DFT results

LC-ωPBE-D3(BJ)/SMD//B3LYP-D4 gives H3PO4-mediated Si–O bond scission in aqueous SiF3-OZr(OH)3 (a molecular model of zirconium silicate) (3 further explicit waters, etchant at 1 mol/L, associative path) (remark: this method missed its lab check; no saddle was found, so a constrained structure stands in for it; includes the metal's uptake of water; the metal may hold too few waters; forms with a further bridge, which can be much lower, were left out) a Gibbs free energy change from the isolated reactants to transition state 3 (silicon–oxygen bond scission) at 25 °C of 4.9 kJ mol⁻¹.

r²SCAN-D4/SMD//B3LYP-D4 predicts that the aqueous-phase hydrolysis of the Si-N linkage by water in the SiF3-N(CH3)2 cluster representing SiCN (3 further explicit waters, in pure water, associative path) (remark: this method missed its lab check; in ωB97M-V/SMD it lies below a neighboring minimum, so is no barrier from that side) has a G_rel of the 3rd TS (2 H transfers, T = 25 °C, separated reactants as reference) of 6.2 kJ mol⁻¹.

r²SCAN-D4/SMD//B3LYP-D4 predicts that Si–N bond cleavage in the silicon nitride cluster model Si(NHSiH3)(NH2)2-NH2 by HF with H3PO4 in aqueous solution (3 further explicit waters, etchant at 1 mol/L, its parts already together, associative path) (remark: this method missed its lab check; in ωB97M-V/SMD it lies below a neighboring minimum, so is no barrier from that side) has a ΔG(separated reactants → H-transfer TS3) at 25 °C of -97.8 kJ mol⁻¹.

ωB97M-V/SMD//B3LYP-D4 predicts that the splitting of the Ge-Ge bond by HF under aqueous conditions in the Ge(GeH3)(OH)2-GeH3 cluster representing germanium (6 further explicit waters, etchant at 1 mol/L, associative path) (remark: this method missed its lab check; in ωB97M-V/SMD it lies below a neighboring minimum, so is no barrier from that side) has a ΔG(separated reactants → H-transfer TS3) at 25 °C of 113.9 kJ mol⁻¹.